Simulation summary

[r²SCAN] AlV2C in P63/mmc, MAX-phase structure, in tension along [0001], other stresses relaxed: d_min(V–Al) at peak stress (neighbor pairs of the unstrained lattice) = 3.18 angstrom, maximum V–Al bond length at peak stress (bonds as defined in the unstrained crystal) = 3.18 angstrom, d_min(V–C) at peak stress (neighbor pairs of the unstrained lattice) = 2.03 angstrom, maximum V–C bond length at peak stress (bonds as defined in the unstrained crystal) = 2.03 angstrom, shortest interatomic distance d(Al–Al) at the highest stress for pairs that were neighbours before straining = 2.82 angstrom, length of the longest original Al–Al bond at the stress maximum = 2.82 angstrom